DFT results

According to r2SCAN, the (101) surface of beta-cristobalite-type GeO2 (space group I-42d) has a surface energy γ of 0.7 J/m².
At the r2SCAN+rVV10 level, a BF$_{12}$C$_2$ClO$_2$(1 0 1) slab (space group P1) shows a surface energy γ of 0.1 J/m².
According to r2SCAN, NdZn2Al2 (space group I4/mmm) has an enthalpy of formation of -0.5 eV per atom.
At the rev-vdW-DF2 level, Hg$_2$S$_2$O$_6$ (space group P-1) shows a calculated bandgap of 2.4 eV.
According to HSE06, Ca$_7$Si$_3$O (space group Cmcm) has a calculated bandgap of 0.2 eV.
At the r2SCAN+U level, tetragonal Co1 O4 Ta1 (space group I4_1md, no. 109) shows a mass density of 7.70 g/cc.
According to PBEsol, with HSE06's band energies, SiAs$_4$S$_8$ (space group I-4) (carriers: holes) has an acoustic-phonon contribution to the hole resistivity, to the nearest 5% of 15 % and a valence-band DOS mass m*$_{DOS}$ based on HSE06 band energies of 6.40 m0.
At the HSE06 level, ZrAuTl intermetallic (space group F-43m) (temperature: 300) shows a lattice thermal conductivity along the c axis at 300 K (BTE, HSE06) of 9.48 W/(m·K).